Calculated properties

formula; case; functional; remark; transition-state C–Si bond length for the bond being broken [Å]; ν_imag of the transition state (magnitude, slab frozen) [cm⁻¹]; net Bader charge of the adsorbate at the transition state [e]; ZPE difference between transition state and initial state [eV]
decomposition of SiH3CH3* to CH3* + SiH3* on t-MoSi2(112) with Si termination and a precoverage of 16.9 F/nm²; in-plane cell area 1.24 nm²; rev-vdW-DF2; "the layer has a lower arrangement that the search missed; the surface itself rearranges; the layer rearranges into a higher form than its reference, and a lower one may exist; may include a further rebuilding of the surface"; 2.40; 240; 0.05; 0.00